| Formula | Space group | System | Functional | Relative change in volume ΔV/V_0 [%] |
|---|---|---|---|---|
| GeS2 | P42/nmc, no. 137 | at 4 GPa | HSE06+D3 | -12.32 |
| OsO4 | I-42m, no. 121 | at 4 GPa | HSE06+D3 | -21.20 |